Simulation summary

Compound & Symmetry & Theory & Energy of formation [eV per atom] \\
\hline
Y$_3$As$_2$Te & P-3m1 & r²SCAN+rVV10 & -1.81 \\
Hg$_2$BrF$_2$ & P-1 & r²SCAN+rVV10 & -1.19 \\